Calculated properties

compound & symmetry & theory & result \\
\hline
ScPdAuAl & F-43m & r²SCAN & Fermi-level DOS including spin-orbit effects 0.45 per eV per atom \\
TaVMo2B4 & Amm2 & r²SCAN & Fermi-level DOS including spin-orbit effects 0.44 per eV per atom \\
Co2RhCl8 & C2/m & r2SCAN+U+rVV10 & cell volume per atom 21.7 Å^3/atom \\
ordered In0.5Ga0.5S & I4/mcm & r²SCAN & worst-axis resistivity scaling figure of merit ρ_0 × λ 619 ×10⁻¹⁶ Ω m² \\
PuPd2PH & Cmcm & r²SCAN & total magnetic moment per atom 0.00 Bohr magnetons per atom \\
BaOs4Sb12 skutterudite & - & r²SCAN & unscreened Drude plasma energy 1.98 eV; energy of the lowest plasmon mode 15.17 eV; solar absorptance α_s (opaque) 57 %; T_vis of a 10 nm film 20 %; average imaginary part of the interband relative permittivity (800–2500 nm) 7.6 \\
TaRhGa & P-6m2 & r²SCAN & cell volume per atom 15.2 Å^3/atom \\
SrMgNiF6 & P-31c & r2SCAN+U & V_zz(Sr) -3.32 ×10²¹ V/m²; electric field gradient asymmetry η at the strontium nucleus 0.00; Sr quadrupolar coupling constant C_Q (absolute value) 24.5 MHz; highest pure quadrupole resonance frequency of strontium 4.08 MHz; V_zz(Mg) 0.26 ×10²¹ V/m²; electric field gradient asymmetry η at the magnesium nucleus 0.00 \\
LaNi & Pnma & r²SCAN & ε_2^inter(3 eV) 13; ε_2^inter(5 eV) 5.6 \\
ErCo2Ge2 & I4/mmm & r²SCAN & unscreened Drude plasma energy 3.62 eV; energy of the lowest plasmon mode 18.34 eV; solar absorptance α_s (opaque) 48 %; T_vis of a 10 nm film 36 %; average imaginary part of the interband relative permittivity (800–2500 nm) 25 \\
TiTaCrRh & P4mm & r²SCAN & color coordinate L* 81; CIELAB a* -2; colour coordinate b* 6; C* 6 \\
NiIr3 & R-3m & r²SCAN & average nickel spin moment with its induced spin polarisation included 0.70 Bohr magnetons \\
V2Pd5Pt4 & P2/m & r²SCAN & DOS at the Fermi level 0.86 per eV per atom \\
CsBiSnS3 & P21/m & r2SCAN+rVV10 & V_zz(Cs) -9.82 ×10²¹ V/m²; electric field gradient asymmetry η at the cesium nucleus 0.48; Cs quadrupolar coupling constant C_Q (absolute value) 0.814 MHz; highest pure quadrupole resonance frequency of cesium 0.170 MHz; V_zz(Bi) 3.45 ×10²¹ V/m²; electric field gradient asymmetry η at the bismuth nucleus 0.99 \\
Ca3Zn6Ga5 & Pmmn & r²SCAN & formation energy -0.38 eV atom⁻¹ \\
Ti3Rh4Ga & Pmma & r²SCAN & ε_2^inter(0.5 eV) 67; ε_2^inter(0.75 eV) 44; ε_2^inter(1 eV) 34; ε_2^inter(1.25 eV) 29; ε_2^inter(1.5 eV) 25; ε_2^inter(2 eV) 17 \\